Q: What does r2SCAN+rVV10 give for Ni10SnSiSe4 in Cmmm?
A: The ΔEf is -0.34 eV atom⁻¹.

Q: What does r2SCAN meta-GGA give for Sr2SnS3 in C2/c, monoclinic (remark: doubtful: it includes the strain energy of another functional's geometry)?
A: The ΔEf is -1.76 eV atom⁻¹.

Q: What does MACE-MPA-0 (machine-learned potential) give for CsErS2 in R-3m, rhombohedral?
A: The ΔEf is -1.84 eV atom⁻¹.

Task: estimate the r2SCAN meta-GGA result for Fr2HgF2Cl2 in I4/mmm.
Answer: ΔEf -2.02 eV atom⁻¹

Task: estimate the rVV10 result for a sheet of Hf5Se6Te4 in Cm (1 layer).
Answer: ΔEf -0.96 eV atom⁻¹

Q: What does MACE-MPA-0 (machine-learned potential) give for CrAsSe in P213, cubic?
A: The ΔEf is -0.20 eV atom⁻¹.

Q: What does MACE-MPA-0 (machine-learned potential) give for Zn3S2Se in Cmc21, orthorhombic?
A: The ΔEf is -0.78 eV atom⁻¹.

Q: What does PET-OMat-S (machine-learned potential) give for VMoAs4 in Cm?
A: The ΔEf is -0.31 eV atom⁻¹.

Q: What does r2SCAN meta-GGA give for V4CrIr5 in P4/mmm?
A: The ΔEf is -0.45 eV atom⁻¹.

Task: estimate the r2SCAN+rVV10 result for Ca3CuN2O in P4/mmm, tetragonal.
Answer: ΔEf -1.46 eV atom⁻¹

Q: What does r2SCAN+rVV10 give for MgHf4Zn in P4/mmm?
A: The ΔEf is -0.08 eV atom⁻¹.

Q: What does r2SCAN meta-GGA give for TaWNb2Si4P4 in I4mm, tetragonal?
A: The ΔEf is -0.58 eV atom⁻¹.